compound & system & method & remark & result \\
\hline
substrate-free ZrO2 film 6 cation layers thick, cut parallel to the (110) plane of the tetragonal P42/nmc crystal & indexed on a 3.6 × 3.6 × 5.2 Å cell, with 1 HCl taken up on each face per 26 Å² cell & r2SCAN on r2SCAN+rVV10 geometries & not checked against measurements; it may have no barrier to the lower form; sensitive to the arrangement of H; only metastable & vacuum-level difference ΔE_vac between the two sides (absolute value) 0.13 eV \\
the fourth intermediate in the aqueous cleavage of the Si-O bond of Si(OH)3-OSi(CH3)3 (a cluster model of a silylated oxide or low-k film) by H3PO4 & 3 further explicit waters, etchant at 1 mol/L, associative path; at this point: adduct & B3LYP-D4/C-PCM & - & Si–O distance to the leaving group 1.975 Å \\